bare Ru(0001) surface versus an amorphous Si3N4 surface with 4.3 NH2 per nm² and 4.3 NH per nm², initial uptake of bis(ethylcyclopentadienyl)ruthenium after the inhibitor thiophene (100 Pa; a layer with a one-molecule gap in each cell wherever it stays), 10 Pa precursor partial pressure by transition-state theory on optB88-vdW//r2SCAN+rVV10 (no better than guessing on published processes) (remark: r2SCAN+rVV10 missed its lab check on sticking probabilities; first steps on ideal surfaces, not a film's selectivity; one patch of a glass that a learned potential made; the slab has a lower form; this approach missed its lab check on selectivity; uptake on Ru(0001) may be too high; uptake on Si3N4 is rough) -> decadic logarithm of the uptake rate ratio r(Ru(0001))/r(Si3N4) at 150 °C 20.3, decadic logarithm of the uptake rate ratio r(Ru(0001))/r(Si3N4) at 250 °C 17.0, decadic logarithm of the uptake rate ratio r(Ru(0001))/r(Si3N4) at 350 °C 14.4